| crystal | symmetry | system | theory | ionization energy [eV] |
|---|---|---|---|---|
| (110) BiGaPd2Ti2 surface | I-42d, #122 | film thickness 8.6 Å | TASK | 3.70 |